Simulation summary

- loss of neutral PH<sub>3</sub> from gas-phase Ni(PH<sub>3</sub>)⁻ to give Ni⁻: ωB97M-V//ωB97X-D3(BJ) (remark: not checked against measurements; unsure, as CCSD(T) disagrees; the double hybrid and the other functionals disagree) E<sub>diss</sub> at 0 K 0.08 eV
- gas-phase reaction POCl<sub>2</sub>⁻ → POCl⁻ + Cl: ωB97M-V//ωB97X-D3(BJ) (remark: not checked against measurements) E<sub>diss</sub> at 0 K 4.00 eV
- Br loss from MoBr(CO)3⁺ to give Mo(CO)3⁺ in the gas phase: ωB97M-V//ωB97X-D3(BJ) (remark: not checked against measurements) E<sub>diss</sub> at 0 K 2.72 eV
- reaction FeF(CO)<sub>3</sub>⁺(g) → FeF(CO)<sub>2</sub>⁺(g) + CO(g): ωB97M-V//ωB97X-D3(BJ) (remark: not checked against measurements) E<sub>diss</sub> at 0 K 0.80 eV
- the gas-phase dissociation SiCl2⁻ → SiCl + Cl⁻: ωB97M-V//ωB97X-D3(BJ) (remark: not checked against measurements) E<sub>diss</sub> at 0 K 2.03 eV
- the gas-phase dissociation RuH2(PF3)4⁻ → RuH2(PF3)3 + PF3⁻: ωB97M-V//ωB97X-D3(BJ) (remark: not checked against measurements) E<sub>diss</sub> at 0 K 2.90 eV
- gas-phase dissociation GaMe(nBu)⁻ → GaMe + nBu⁻: ωB97M-V//ωB97X-D3(BJ) (remark: not checked against measurements) E<sub>diss</sub> at 0 K 2.28 eV
- gas-phase dissociation GaCl3(OMe2)⁺ → GaCl2(OMe2) + Cl⁺: ωB97M-V//ωB97X-D3(BJ) (remark: not checked against measurements) E<sub>diss</sub> at 0 K 7.23 eV
- BF⁺ formation from gaseous BFI⁺ by neutral loss of I: ωB97M-V//ωB97X-D3(BJ) (remark: not checked against measurements) E<sub>diss</sub> at 0 K 4.85 eV
- gas-phase dissociation SnMe(NMe2)3⁻ → SnMe(NMe2)2⁻ + NMe2: ωB97M-V//ωB97X-D3(BJ) (remark: not checked against measurements) E<sub>diss</sub> at 0 K 0.59 eV
- gas-phase fragmentation of the V(O)H<sub>3</sub>⁻ anion to O⁻ and neutral VH<sub>3</sub>: ωB97M-V//ωB97X-D3(BJ) (remark: not checked against measurements; unsure, as CCSD(T) disagrees) E<sub>diss</sub> at 0 K 6.78 eV
- gas-phase dissociation GaBr3(NCMe)⁻ (in loosely held pieces) → GaBr2(NCMe) + Br⁻, NCMe: acetonitrile: ωB97M-V//ωB97X-D3(BJ) (remark: not checked against measurements) E<sub>diss</sub> at 0 K 2.16 eV
- the gas-phase dissociation MoCl5(SH)⁻ → MoCl4(SH)⁻ + Cl: ωB97M-V//ωB97X-D3(BJ) (remark: not checked against measurements; far from the other functionals) E<sub>diss</sub> at 0 K 1.49 eV
- gas-phase CO elimination from Ru(C<sub>4</sub>H<sub>6</sub>)(CO)⁻ yielding Ru(C<sub>4</sub>H<sub>6</sub>)⁻, ligand: butadiene: ωB97M-V//ωB97X-D3(BJ) (remark: not checked against measurements) E<sub>diss</sub> at 0 K 2.66 eV
- gas-phase dissociation GeHMe2⁻ → GeMe2 + H⁻: ωB97M-V//ωB97X-D3(BJ) (remark: not checked against measurements; a structure keeps a stray imaginary mode) E<sub>diss</sub> at 0 K 2.74 eV
- the gas-phase dissociation Ge(CH2SiMe3)Cl3⁺ → GeCl3⁺ + CH2SiMe3: ωB97M-V//ωB97X-D3(BJ) (remark: not checked against measurements) E<sub>diss</sub> at 0 K 2.36 eV
- gas-phase dissociation AsHPh⁻ → AsPh + H⁻: ωB97M-V//ωB97X-D3(BJ) (remark: not checked against measurements) E<sub>diss</sub> at 0 K 3.50 eV
- reaction Sb(OH)<sub>3</sub>⁺(g) → Sb(OH)<sub>2</sub>⁺(g) + OH(g): ωB97M-V//ωB97X-D3(BJ) (remark: not checked against measurements) E<sub>diss</sub> at 0 K 1.43 eV
- gas-phase dissociation InMe(vinyl)⁻ → InMe + C2H3⁻: ωB97M-V//ωB97X-D3(BJ) (remark: not checked against measurements) E<sub>diss</sub> at 0 K 2.15 eV
- reaction HN<sub>3</sub>⁺(g) → N<sub>2</sub>⁺(g) + NH(g), parent molecule: hydrazoic acid: ωB97M-V//ωB97X-D3(BJ) (remark: not checked against measurements; unsure, as CCSD(T) disagrees) E<sub>diss</sub> at 0 K 5.98 eV
- gas-phase fragmentation of the AlClBr<sub>2</sub>⁻ anion to Br⁻ and neutral AlClBr: ωB97M-V//ωB97X-D3(BJ) (remark: not checked against measurements) E<sub>diss</sub> at 0 K 2.35 eV
- gas-phase dissociation SiF3(NHtBu)⁻ → SiF3 + NHtBu⁻: ωB97M-V//ωB97X-D3(BJ) (remark: not checked against measurements; the ion is at best metastable; a dipole-bound anion wouldn't show in this basis) E<sub>diss</sub> at 0 K 3.35 eV
- gas-phase dissociation GeF4(NHMe2)⁺ (in loosely held pieces) → GeF4 + HNMe2⁺: ωB97M-V//ωB97X-D3(BJ) (remark: not checked against measurements) E<sub>diss</sub> at 0 K 0.26 eV
- gas-phase dissociation ZnCpCl⁺ (rearranged) → ZnCp⁺ + Cl: ωB97M-V//ωB97X-D3(BJ) (remark: not checked against measurements) E<sub>diss</sub> at 0 K 3.31 eV